- orthorhombic ZrMnSi2 in Immm, #71: r2SCAN meta-GGA lowest E_f (antisite pair) 2.13 eV
- orthorhombic AgCdAlTe3 in C2221, #20: a search for surface states (r²SCAN+rVV10) (remark: may differ on a face or cut of like energy) semilocal-DFT surface bandgap 1.45 eV
- orthorhombic osmium disilicide in Cmce, #64, slab: large: RPBE ΔE_CO* (RPBE) -1.24 eV
- triclinic Sc4Ti3O12 in P-1, #2: HSEsol volume per atom 10 Å³ per atom
- Ti3PdZn2 in P4mm: r²SCAN+rVV10 volume per atom 15 Å³ per atom
- hexagonal InGaS3 in P61, #169: r²SCAN+rVV10 volume per atom 23 Å³ per atom
- tetragonal ZnBeSe2 in I-42d, #122: HSE06 hybrid DFT calculated band gap E_g 3.6 eV
- HfZr4N in P63/mmc, (11-20) surface: r2SCAN meta-GGA E_surf 1.9 J/m2